Task: estimate the r²SCAN+rVV10 result for the band of the umbrella of CH3 bonded to N (mixed with the antisymmetric deformation of CH3 bonded to N; 7 modes per cell) at the reacting site after the step Mg-O-H* + Hf(NMe2)4 → Mg-O-Hf(NMe2)3* + HNMe2 (earlier: MgCp2 binds at O-H and loses Cp as CpH, then H2O replaces the grafted group's Cp with OH, releasing CpH) on hydroxylated (101) face of α-cristobalite SiO2 with 4.9 OH nm⁻² present as single silanols (1.6 nm² cell) (remark: not checked against measurements; the product may have lower forms).
Answer: integrated IR absorption intensity per cell, polarised along the surface normal 3.5 km/mol

Task: estimate the r²SCAN+rVV10 result for polar orthorhombic (Pca21) ZrO2 with Ce on 6.25% of the cation sites ((001) film at +3% biaxial strain, one quasi-random Zr30Ce2O64 cell, uniform polarization reversal through the tetragonal structure) (remark: not checked against measurements; the tetragonal structure is no minimum here, so the path may pass by others).
Answer: end-point energy difference of the switching path (final minus initial) at fixed dopant arrangement 2.7 meV per formula unit and ferroelectric polarization P_s along c, half of the total reversal 2P_s 37.8 μC/cm²

Task: estimate the r2SCAN result for amorphous SiBCN with 8% H and one added Sr atom (charge 0, mean over cells' lowest sites) (remark: this method missed its lab check; the glass is a bond-switching model; the guest binds to a flaw of the glass in some cells).
Answer: NN distance around Sr 2.44 angstrom

Q: What does HSE06 on r²SCAN geometries give for a Ga atom (bonded to 5 O at 1.87 to 2.15 Å) in amorphous oxide of Ga and Zn in the atomic ratio 1:2 (defect-free, quenched sample 5) (remark: such values missed their lab check; a learned potential made the glass)?
A: The ⁷¹Ga quadrupole coupling constant (C_Q) is 15.9 MHz.

Task: estimate the r2SCAN result for a missing nitrogen atom with 2 added fluorine atoms near the interface of SiO2 with the polar faces of GaN (1.3 Å into the GaN from interface 1, the Ga face, (0001), of GaN against SiO2) (remark: one site in one model; the defect moves or rebonds away from this site; includes a wider rearrangement of the stack; not checked against measurements).
Answer: binding energy of 2 F relative to free atoms (positive = bound), in charge state 0 before and after 9.03 eV, binding energy of 2 F relative to free atoms (positive = bound), in charge state -1 before and after 9.60 eV and E_bind (positive = bound) referenced to 2 F atoms in vacuum, E_F = E_C of GaN 9.49 eV

Q: What does r²SCAN+rVV10 give for the reaction ZnEt2 → ZnEt* + Et* (dissociative adsorption) on clean (-111) face of m-HfO2 (1.31 nm² cell)?
A: The calculated band gap of the thin slab before the reaction step (surface states included) is 4.52 eV, the calculated band gap of the thin slab at the transition state (surface states included) is 3.30 eV and the calculated thin-slab band gap including surface states with the products adsorbed is 3.16 eV.

Task: estimate the PBEsol result for the band of the C-H stretch of CH bonded to two C and two Mo (4 modes per cell) at the reacting site after the step RuCp2 → Ru(C5H5)* + C5H5* on pristine Mo(110) slab (1.1 nm² cell) (remark: the product may have lower forms).
Answer: average bond length for the stretching mode 1.099 angstrom

Q: What does r2SCAN give for a Zn atom (bonded to 4 O; 3.92 Å from the defect) at interstitial H (charge -1; as H on metal; nearest metals In at 1.8 Å, Zn at 1.8 Å, Zn at 2.8 Å, Zn at 2.9 Å and Zn at 3.0 Å) in amorphous oxide of In and Zn in the atomic ratio 1:5 (remark: not checked against measurements; a learned potential made the glass; usually not the lowest form at this charge; without the cell's charged background, about 0.2 eV higher per unit of positive charge; with the core hole its sign may differ)?
A: The initial-state ΔBE(Zn 1s) vs. the Zn mean in the defect-free film is 0.18 eV and the initial-state Zn 1s core-level shift (CLS) from the same atom's binding energy in the pristine structure is -0.33 eV.